First-principles data

With HSE06, we obtain for monoclinic lead tin sulfide (Pb$_5$SnS$_6$) in C2/m, monoclinic an average nearest-neighbor distance at the 6-coordinate S site of 2.971 Å.